CsSnCl2Br perovskite (No. 123), +3% biaxial strain in the (001) plane; PET-OMAD-S (machine-learned potential); E(ε) − E(0): 11.14 meV atom⁻¹; mean in-plane stress σ∥ (positive = tensile): 1.579 GPa
ScPb2NbO6 (No. 38), -2% biaxial strain in the (100) plane; PET-OMAD-S (machine-learned potential); E(ε) − E(0): 6.734 meV atom⁻¹; mean in-plane stress σ∥ (positive = tensile): -4.195 GPa
Li7TaO6 (R3), +4.5% uniaxial strain along [0001]; AM05; E(ε) − E(0): 7.457 meV atom⁻¹; uniaxial stress (tension positive): 5.709 GPa
Ga2AlAs3 (No. 44), -2% biaxial strain in the (001) plane; PBEsol (remark: doubtful); E(ε) − E(0): 6.873 meV atom⁻¹
ordered Ge0.25Si0.75 (No. 31), +0.75% biaxial strain in the (001) plane; MACE-MPA-0 (machine-learned potential); E(ε) − E(0): 0.901 meV atom⁻¹; mean in-plane stress σ∥ (positive = tensile): 0.910 GPa
WSTe (No. 6), +2% biaxial strain in the (001) plane; rev-vdW-DF2; E(ε) − E(0): 10.44 meV atom⁻¹; mean in-plane stress σ∥ (positive = tensile): 3.784 GPa
Ta6O13 (No. 12), +1.6% biaxial strain in the (001) plane; SevenNet-0 (machine-learned potential); E(ε) − E(0): 4.170 meV atom⁻¹; mean in-plane stress σ∥ (positive = tensile): 3.432 GPa
rock salt lithium chloride, +3% biaxial strain in the (111) plane, other dimensions held; SevenNet-0 (machine-learned potential); E(ε) − E(0): 8.457 meV atom⁻¹; mean in-plane stress σ∥ (positive = tensile): 2.413 GPa
Nb2TiVO8 (No. 8), +1.5% uniaxial strain along [001]; CHGNet 0.3.0 (machine-learned potential); E(ε) − E(0): 0.879 meV atom⁻¹; uniaxial stress (tension positive): 1.360 GPa
TiGe2O6 (C2), +1.5% biaxial strain in the (001) plane; PET-MAD-S 1.6 (machine-learned potential); E(ε) − E(0): 1.046 meV atom⁻¹; mean in-plane stress σ∥ (positive = tensile): 0.743 GPa
hcp hafnium, +1.5% biaxial strain in the (10-10) plane, other dimensions held; PET-OMAD-S (machine-learned potential); E(ε) − E(0): 6.597 meV atom⁻¹; mean in-plane stress σ∥ (positive = tensile): 3.183 GPa
MgSiO3 (magnesium metasilicate) (No. 12), +1.5% uniaxial strain along [010]; SevenNet-0 (machine-learned potential); E(ε) − E(0): 2.023 meV atom⁻¹; uniaxial stress (tension positive): 4.141 GPa
rutile-type zirconium dioxide, +2.4% biaxial strain in the (100) plane, other dimensions held; r2SCAN; E(ε) − E(0): 21.89 meV atom⁻¹; mean in-plane stress σ∥ (positive = tensile): 11.18 GPa
TiSiO4 (titanium orthosilicate) (No. 65), +3% uniaxial strain along [001]; PBEsol; E(ε) − E(0): 10.54 meV atom⁻¹; uniaxial stress (tension positive): 12.38 GPa
ordered GaP0.375As0.375Sb0.25 (No. 6), +5.4% shear strain between [001] and [010]; PBEsol; E(ε) − E(0): 7.015 meV atom⁻¹; tangential stress: 1.793 GPa
ordered Hf0.25Ti0.75O2 (No. 65), -1.5% biaxial strain in the (010) plane; CHGNet 0.3.0 (machine-learned potential); E(ε) − E(0): 8.735 meV atom⁻¹; mean in-plane stress σ∥ (positive = tensile): -8.606 GPa
ordered BiTe0.25Se0.75 (No. 166), +2% biaxial strain in the (0001) plane, other dimensions held; GFN1-xTB (tight binding); E(ε) − E(0): 19.47 meV atom⁻¹; mean in-plane stress σ∥ (positive = tensile): 5.719 GPa
YLuO3 (No. 156), +3.6% biaxial strain in the (0001) plane; PET-OMAD-S (machine-learned potential); E(ε) − E(0): 10.74 meV atom⁻¹; mean in-plane stress σ∥ (positive = tensile): 6.035 GPa
Al3P2As (Imm2), +2.4% biaxial strain in the (001) plane; LDA; E(ε) − E(0): 8.606 meV atom⁻¹; mean in-plane stress σ∥ (positive = tensile): 2.729 GPa
ordered CdS0.5Se0.5 (No. 156), +2% uniaxial strain along [0001]; revTPSS; E(ε) − E(0): 1.707 meV atom⁻¹; uniaxial stress (tension positive): 1.112 GPa
SnGe3Te4 (C2/m), -0.8% uniaxial strain along [001]; PET-MAD-S 1.6 (machine-learned potential); E(ε) − E(0): 0.277 meV atom⁻¹; uniaxial stress (tension positive): -0.403 GPa
PbSe, sheet, -0.5% uniaxial strain in its plane, at right angles to a shortest lattice vector; GFN1-xTB (tight binding); E(ε) − E(0): 0.124 meV atom⁻¹; uniaxial stress (tension positive): -0.187 N/m
tetragonal bismuth oxide iodide (No. 129), +0.8% biaxial strain in the (001) plane; r2SCAN+D3(BJ); E(ε) − E(0): 1.219 meV atom⁻¹; mean in-plane stress σ∥ (positive = tensile): 1.063 GPa
ordered Hf0.25Zr0.25Ti0.5Se2 (No. 21), -0.75% biaxial strain in the (010) plane; GFN1-xTB (tight binding); E(ε) − E(0): 1.368 meV atom⁻¹; mean in-plane stress σ∥ (positive = tensile): -1.213 GPa